First-principles data

With r²SCAN+rVV10, we obtain for CoPSr (#129) a μ_Co of 0.60 μB.
Calculations on Rh<sub>2</sub>ScZn (#123) with DFT-r2SCAN yield a real part of the dielectric function at 633 nm of -1.6 and an ε<sub>2</sub> at 633 nm of 18.